DFT results

compound  space group  case  method  remark  result
acetylacetone (enol) adsorbed on bare GaAs(110)  -  coverage 0.74 per nm², intact  r2SCAN+rVV10  -  deformation energy of the surface 0.15 eV; E_def(adsorbate) 0.10 eV; interaction term of the adsorption energy, with adsorbate and surface in their deformed geometries -1.34 eV; nonlocal correlation contribution to the adsorption energy (dispersion) -0.36 eV
(101) face of alpha-cristobalite SiO2 carrying 4.9 hydroxyls per square nanometre as single silanols  -  Cl atom (in Cl3H3HfO4Ta; bonded to Hf; accepting an H bond from O; one of 3 alike) of the adsorbed product of the step Ta-O-H* + HfCl4 → Ta-O-HfCl3* + HCl (earlier: TaCl5 binds at O-H and loses Cl as HCl, then H2O replaces the grafted group's Cl with OH, releasing HCl (four times)), coverage = 0.61/nm2  HSE06 ΔSCF on r2SCAN+rVV10 geometries  its lab check passed, but had no case like this; the product may have lower forms  Cl 2p3/2 core ionization energy (relative to the vacuum level of the surface with no adsorbate, calibrated using one experimental peak) 204.47 eV
In2O3 (amorphous)  -  O atom (bonded to 4 In; 3.35 Å from the defect) at an O vacancy holding one H (charge -1; as H on metal; the missing O was bonded to 3 In; nearest metals In at 1.8 Å, In at 1.9 Å, In at 2.2 Å, In at 3.5 Å and In at 3.5 Å)  LAK on r2SCAN geometries  such values missed their lab check; a learned potential made the glass; it may ionize in a larger cell; metals trap two of the electrons, and in HSE06 such forms are almost never as stable as charge +1  electric quadrupole coupling constant C_Q of the O-17 nucleus 2.03 MHz
gas-phase EI fragmentation GeH2F + e⁻ → [GeH2]⁺ (ion–neutral complex) + F + 2e⁻  -  -  CCSD(T)//ωB97X-D3(BJ)  not checked against measurements  thermochemical reaction threshold ΔE(0 K) 13.08 eV
C  Fd-3m  N on C's site next to S on C's site, charge +1, C3v symmetry  HSE06 at r2SCAN's lattice  -  ⟨d(N–C)⟩ over 3 C neighbors of the defect N 1.443 Å; ⟨d(S–C)⟩ over 3 C neighbors of the defect S 1.677 Å
Cu atom dissolved interstitially in amorphous ZrSiO4  -  +2 charge state, average over supercells  HSE06 on r2SCAN geometries  not checked against measurements; a learned potential made the glass  migration barrier over 10 Å from the lowest-energy site 2.06 eV
a-InGaZnO4 (cooling rate 3 K/ps)  -  O atom (bonded to 2 In and 2 Ga; to 1 In, 2 Ga and 1 Zn without the defect; 3.91 Å from the defect) at interstitial H (charge +1; as a hydroxyl; nearest metals In at 2.3 Å, Zn at 2.4 Å, Zn at 2.4 Å, Ga at 2.7 Å and In at 2.8 Å)  r2SCAN meta-GGA  not checked against measurements; a learned potential made the glass; includes a lasting rearrangement of the glass; without the cell's charged background, about 0.2 eV higher per unit of positive charge; with the core hole its sign may differ  initial-state O 1s binding energy relative to the average for oxygen in the defect-free film 0.07 eV; defect-induced initial-state shift in the O 1s binding energy of the same atom 0.10 eV
a-SiBCN (8 at.% H, Si28B24N54C8H10 supercell)  -  reaction Si-N + H2 → Si-H + H-N of one molecule with one Si-N bond, one 1.86 Å bond picked for low TS energy and forming Si–N–Si angles of 107° and 119°, with 3 N and 1 C on the attacked Si and 3 Si on the leaving N  transition-state theory on r2SCAN+rVV10  not checked against measurements; the glass is a bond-switching model; this glass's gap and easiest reactions may be those of defects; may be several orders of magnitude too high; no tunnelling or back reaction  log10 of the rate constant in s⁻¹ from the pre-reaction complex at 25 °C -3.9; reaction rate per bond at 25 °C in equilibrium with a gas reservoir at 1 bar (log10 of the value in s⁻¹) -10.3
TaN(100) (cubic, clean, distorted)  -  Cl atom (bonded to Ta of the surface; one of 4 alike) of reacted SiCl4 (split into Si (on N) and 4 × Cl (on Ta)), coverage = 0.65/nm2  PBEsol ΔSCF on r2SCAN+rVV10 geometries  its lab check passed, but had no case like this; the thin slab distorts; the surface is metastable, as it has a lower form; the slab is probably too thin, so it may be 0.4 eV off; other products may be lower  Cl 2p3/2 BE (vs. E_F, one-point calibration to experiment) 198.86 eV
insertion MoO2Br2(g) + SiF2(g) → MoO2(SiBrF2)Br(g)  -  -  ωB97X-D3(BJ)  a species has a lower, rearranged form  Mo···Br distance for the cleaved bond in the product 3.79 Å; Mayer bond order between the formerly bonded Mo and Br atoms in the product 0.07; d(Mo–Si) of the new bond in the product 2.54 Å; Mayer bond order (MBO) of the newly formed Mo–Si bond in the product 0.90; d(Si–Br) of the new bond in the product 2.19 Å; Mayer bond order (MBO) of the newly formed Si–Br bond in the product 1.21
rutile TiO2 with 2 In for Ti and 1 O vacancy in 12 formula units  -  lowest arrangement found, stress-free, space group Pm, the ideal rutile cell's axes a ≤ b, single domain at 0 K and fixed strain  r2SCAN+rVV10 with PBEsol's Born charges and ε∞  this method missed its lab check; the rutile cell can't hold a distortion that may lower it; the cell is polar, so this may be a frozen ferroelectric's response; undoped rutile TiO2 comes out much too soft  Tr(ε_static)/3 57.0; static κ along the a axis 47.8; ε_b(0) 47.8; static permittivity ε_c 75.4
a shorted capacitor of wurtzite ZnO (0001) between Si-ended CoSi2(111) electrodes  -  8 cation planes thick, fluorite-type CoSi2 strained to fit the film, abrupt single-domain model  r2SCAN+rVV10  not checked against measurements; an electrode reconstructed; carriers spilled into the film in r2SCAN+rVV10, so barriers and fields reflect a pinned band edge, not the interface  polarization along the film normal for the mid-film geometry at zero electric field, with respect to the layered hexagonal structure 87.7 μC cm⁻²; electric displacement at the centre of the film 89.9 μC cm⁻²
the reaction Ti(NH3)(Cp)* → Ti(NH2)(Cp)* + H* on N/Ti-terminated TiN(100)  -  -  optB88-vdW//rev-vdW-DF2  this method puts whole depositions too far uphill  energy of reaction with all species adsorbed separately -0.83 eV
SiH3SiH* → SiH3* + SiH* over the Si-terminated (011) facet of PtSi (b < a < c)  -  -  harmonic transition-state theory on r2SCAN+rVV10//rev-vdW-DF2  the same calculation in rev-vdW-DF2 missed its lab check on barriers  log10 of the forward rate constant in s⁻¹ at 200 °C 8.9; log10 of the forward rate constant in s⁻¹ at 300 °C 9.6; log10 of the forward rate constant in s⁻¹ at 400 °C 10.0; log10 of the reverse rate coefficient in s⁻¹ per surface site at 300 °C, for unit coverages of the reacting species 4.7
amorphous Al2O3 with 7.2 OH/nm²  -  isopropoxodimethylaluminium adsorbed on a full inhibitor layer of bis(dimethylamino)dimethylsilane (bound by SiMe2(NMe2)2 + H* → SiC4H12N* + C2H7N; 1.8 per nm²), 1.11 nm² supercell  r2SCAN+rVV10  not checked against measurements; one patch of a glass that a learned potential made; the slab has a lower form  ΔE_ads for the molecularly adsorbed state (negative = stable) -1.96 eV
O-site H in an o-phase Hf0.5Zr0.5O2 capacitor with W(001) top and bottom electrodes  -  mixed Hf/W site (2 Hf, 1 W), 1.9 Å from the electrode's outermost plane at interface 1, 7.5×10¹³ cm⁻²  LAK  one site in one model  electrons donated by the defect to the electrode (Bader) 0.31; atoms-in-molecules (AIM) net charge on the hydrogen atom -0.70 e
gaseous OCH3  -  name: methoxy radical  binary-encounter-Bethe (BEB) theory on Hartree-Fock orbitals with an ωB97M-V threshold  not checked against measurements  electron-impact TICS at 100 eV 4.11 Å²; electron-impact TICS at 200 eV 3.46 Å²; electron-impact TICS at 500 eV 2.13 Å²; electron-impact TICS at 1000 eV 1.31 Å²
gas-phase reaction e + SeH(SiH3) → Se(SiH3) + H⁺ + 2e  -  -  r2SCAN-D4//ωB97X-D3(BJ)  not checked against measurements  thermochemical reaction threshold ΔE(0 K) 16.82 eV
B4 ZnO  -  Al_Zn-N_O, charge 0, Cs symmetry, local vibrational mode: the 3rd highest of 9  HSE06 at r2SCAN's lattice  its lab check passed, but had no case like this  vibrational frequency in the harmonic approximation 653 cm-1
amorphous Ga-Zn-O with Ga:Zn = 5:1  -  O atom (neighbours Ga at 1.82 Å (which has 4 O), Ga at 1.84 Å (5 O), Ga at 1.90 Å (4 O); 2.58 Å from the defect) at interstitial H (charge -1; as H on metal; nearest metals Ga at 1.6 Å, Ga at 2.5 Å, Ga at 2.8 Å, Ga at 3.0 Å and Ga at 3.3 Å)  r2SCAN ΔSCF  not checked against measurements; a learned potential made the glass; usually not the lowest form at this charge; without the cell's charged background, about 0.2 eV higher per unit of positive charge  O 1s core-level binding energy shift relative to the O average in the defect-free film -0.49 eV
single gas-phase pair of neutral B and Sn atoms  -  most stable electronic state found within the spin-unrestricted approach  scalar-relativistic r2SCAN  -  difference between the numbers of majority- and minority-spin electrons at 0.4 Å 1; difference between the numbers of majority- and minority-spin electrons at 0.45 Å 1; difference between the numbers of majority- and minority-spin electrons at 0.5 Å 1; difference between the numbers of majority- and minority-spin electrons at 0.6 Å 1; difference between the numbers of majority- and minority-spin electrons at 0.7 Å 1; difference between the numbers of majority- and minority-spin electrons at 0.8 Å 1
rutile-phase TiO2 containing 2 Ca in place of Ti and 2 vacant O sites per 8 formula units  -  lowest arrangement found, stress-free, space group Amm2, the ideal rutile cell's axes a ≤ b  DFT (PBEsol)  not checked against measurements; the rutile cell is probably only metastable; the rutile cell is partly reconstructed; its symmetry isn't settled  length of lattice vector a 4.770 Å; unit cell parameter b 4.770 Å; c-axis lattice constant 3.207 Å; V per formula unit 35.90 Å^3; maximum deviation of the cell angles from 90° 10.2 deg
gas-phase reaction [Ge(NEtMe)2]2 → 2 Ge(NEtMe)2  -  -  a collision-limit estimate on ωB97M(2)//PBE0-D3(BJ)  not checked against measurements  upper-limit estimate of log10(k_∞ / s⁻¹) at T = 200 °C 11.6; upper-limit estimate of log10(k_∞ / s⁻¹) at T = 300 °C 13.0
bare Cu(111)  -  surface Cu atom (bonded to 9 Cu, and to C and Al of the adsorbate; 0.2 Å above the adsorbate-free surface's top heavy atom) beside intact adsorbed AlMe3, coverage 1.14 per nm²  PBEsol ΔSCF on r2SCAN+rVV10 geometries  its lab check passed, but had no case like this  Cu 2p3/2 BE (vs. E_F, one-point calibration to experiment) 932.80 eV; Cu 2p3/2 core-level shift with respect to the substrate line -0.01 eV